Computed values

RuCo2Ni2RhAl6 [Pmm2] by TM (remark: doubtful: it includes the strain energy of another functional's geometry) => mixing enthalpy with respect to Pmm2 RuCo2Ni3Al6 and Pmm2 RuCo2Rh3Al6 4.801 meV/atom